ωB97X-D3(BJ) predicts that gaseous YCl3(NH3)⁺ (doublet, cation of: amminetrichloroyttrium) has a shortest Y-Cl distance (center to ligand) of 2.386 Å, a longest Y-Cl distance (center to ligand) of 2.535 Å, a Y-N distance of 2.429 Å, a smallest Cl-Y-Cl angle of 63 degrees, a largest Cl-Y-Cl angle of 130 degrees and a smallest Cl-Y-N angle of 107 degrees.
ωB97X-D3(BJ) predicts that gaseous YCl3(OMe2)⁺ (doublet, cation of: trichloro(dimethyl ether)yttrium) has a shortest Y-Cl distance (center to ligand) of 2.393 Å, a longest Y-Cl distance (center to ligand) of 2.542 Å, a Y-O distance of 2.229 Å, a smallest Cl-Y-Cl angle of 62 degrees, a largest Cl-Y-Cl angle of 129 degrees and a smallest Cl-Y-O angle of 109 degrees.